a-LaAlO3, reaction La-O + CH3OH → La-OCH3 + H-O of one molecule with one La-O bond, at one 2.45 Å bond picked for a low transition state, with the attacked La bonded to 7 O, and the leaving O to 1 Al and 2 La at angles of 96° and 122° to the bond, in the product
functional: r²SCAN+rVV10
remark: a learned potential made the glass; other bonds change too; the molecule falls apart with no barrier; the attacked bond doesn't fully break
Bader charge on La at the site of attack: 2.18 e
Bader charge on the leaving O atom: -1.50 e
Bader charge of the oxygen from the molecule: -1.25 e
QTAIM charge of the transferred H atom: 0.66 e